First-principles data

Crystal & Symmetry & Method & Formation enthalpy [eV atom⁻¹] \\
\hline
Nd3CuSi3 & Imm2 & PBEsol & -0.72 \\